{"compound": "monoclinic HfO2", "space_group": "P21/c", "system": "Lu on Hf's site, charge 0, spin 1/2, about C1 symmetry, nucleus: Hf with 7 O at 2.04 to 2.22 Å, 2.21 Å from the atom with the most spin", "method": "r²SCAN on HSE06 geometries", "remark": "a lower, rearranged state exists", "Voronoi spin population of the atom [electrons]": -0.012}